Computed values

* gaseous RhS2, name: rhodium disulfide: ωB97X-D3(BJ) (remark: a ground state's spin is unsure; a species has a lower, rearranged form) Rh–S distance (center to ligand) 2.054 Å, ∠S–Rh–S 106 °